Calculated properties

L12 IrMn3
functional: r2SCAN
E_form: -0.36 eV atom⁻¹